DFT results

According to DFT-PBEsol, a (0001) slab of Ru3Ta (P63/mmc) (8.7 Å film) has a workfunction of 4.67 eV.
At the hybrid DFT (HSE06) level, a (001) slab of Au2NiLa2 (C2/m) (10.5 Å film) shows a workfunction of 2.87 eV.
According to SOGGA, a (100) slab of Sc3CAs (Cmcm) (3.5 Å film) has a workfunction of 2.89 eV.
At the DFT-PBEsol level, a (110) slab of Zn2AgSc (Fm-3m) (18.0 Å film) shows a workfunction of 4.02 eV.
At the rev-vdW-DF2 level, a neutral As vacancy (VAs) in a sheet of Sb3AsS6 (40-atom cell) (remark: doubtful) shows a workfunction of 5.39 eV.
According to hybrid DFT (HSE06), a (001) slab of InAgCa2 (Pmma) (10.5 Å film) has a workfunction of 3.40 eV.
According to hybrid DFT (HSE06), a (111) film of Ag3ZnIn8 (about 11 Å thick, with Al for the outermost In) has a workfunction of 4.16 eV.
At the GAM level, a (001) slab of Zn2La4O (I4/mmm) (7.3 Å film) shows a workfunction of 2.22 eV.
According to DFT-PBEsol, a (10-10) slab of RuMgAs (P-62m) (11.6 Å film) has a workfunction of 4.23 eV.
According to DFT-PBEsol, a (001) slab of BiRuPb2O6 (P21/c) (4.2 Å film) (remark: not the ground state) has a workfunction of 4.27 eV.
At the r²SCAN+SOC level, the (10-10) surface of La3Pd2CuIn3 (P-62m) (19.7 Å film) shows a workfunction of 2.67 eV.
At the DFT-PBEsol level, a (11-20) slab of GaZnMn4C2 (P-6m2) (5.7 Å film) shows a workfunction of 4.23 eV.
According to DFT-PBEsol, the (10-10) surface of In (P63/m) (10.1 Å film) has a workfunction of 3.98 eV. In experiments on In (I4/mmm), the work function is 4.09 eV (polycrystal, photoelectric effect).
At the rMS-RPBEl level, a (001) slab of Au2Ni4Si7 (C2/m) (22.4 Å film) shows a workfunction of 4.75 eV.
According to r²SCAN+D3(BJ)-ATM, Si-site Al (AlSi) in a sheet of SiTe (1 in 18) (remark: doubtful) has a workfunction of 4.55 eV.
According to DFT (r2SCAN), a (001) slab of MnP-type NiSi (13.8 Å film) has a workfunction of 4.51 eV. Measurements on NiSi (Pnma) find a work function of 4.7 eV.